First-principles data

gas-phase dissociative ionization e⁻ + Hf(NMe2)3(NSi2H6) → Hf(NMe2)2(NSi2H6)⁺ (rearranged) + NMe2 + 2 e⁻ | r²SCAN-D4//ωB97X-D3(BJ) (remark: not checked against measurements) | 0 K thermochemical threshold energy: 8.91 eV